Calculated properties

At the DFT (r2SCAN) level, the (120) surface of TlAg7Cd16Ga8S32 [Cm] shows a surface energy per unit area of 0.42 J m-2.
At the DFT (r2SCAN) level, the (011) Hf₂O surface [Pnnm] shows a surface energy per unit area of 1.95 J m-2.
According to r2SCAN+rVV10, the (100) surface of Ag2CdSiTe2Se2 [C2] (remark: may be polar) has a surface energy per unit area of 0.80 J m-2.
According to r2SCAN+rVV10, the (100) SiTeS surface [P2₁/c] has a surface energy per unit area of 0.11 J m-2.